Mo (Im-3m), (110) surface, 6.7 Å film; DFT-r2SCAN; surface energy 3.2 J/m2; vs lab value: Mo (bcc, Im-3m): mean surface energy = 2.2 J/m²
CuPt-ordered In2PAs(11-20), 8.5 Å film; DFT-PBEsol; surface energy 0.6 J/m2